Calculated properties

## reaction CO* → C* + O* on Al-terminated NiAl(100)
optB88-vdW//rev-vdW-DF2 results
remark: not checked against measurements
reaction energy for separately adsorbed reactants and products: -1.84 eV

## CCHCC* dissociation into CHC* and C2* on Ir(100)
RPBE//rev-vdW-DF2 results
remark: not checked against measurements
reaction energy for separately adsorbed reactants and products: 0.13 eV